Ti<sub>3</sub>TaAl<sub>8</sub> (Amm2, no. 38), silver substituting for titanium (Ag<sub>Ti</sub>) (site 1 of 3), 1 in 9; PET-MAD-S 1.6 (machine-learned potential); substitution energy: 1.83 eV
CsReF8 (P4/nmm), Rb substituting for Cs, 1 in 4; HSE06; substitution energy: 0.18 eV